Computed values

monoclinic thallium silver uranium sulfide (Tl2AgU2S6) (space group C2/m) was studied in r2SCAN+rVV10, where its U–S nearest-neighbor distance equals 2.65 Å, its Ag–S nearest-neighbor distance equals 2.69 Å and its Tl–S nearest-neighbor distance equals 3.14 Å. Within DFT (r2SCAN), monoclinic strontium palladium germanide (Sr2Pd2Ge) (space group C2/c) is found to have a Pd–Ge nearest-neighbor distance of 2.60 Å and a Sr–Pd nearest-neighbor distance of 3.12 Å. monoclinic platinum gallium germanide (Pt8Ga2Ge) (space group C2/m) was studied in DFT (r2SCAN), where its Pt–Ge nearest-neighbor distance equals 2.47 Å and its Pt–Ga nearest-neighbor distance equals 2.53 Å. hexagonal Mg-Ag-Ga compound Mg10Ag3Ga3 (space group P-62m) was studied in DFT (r2SCAN), where its Mg–Ga nearest-neighbor distance equals 2.77 Å, its nearest-neighbour spacing d(Mg–Mg) equals 2.79 Å and its Mg–Ag nearest-neighbor distance equals 2.80 Å.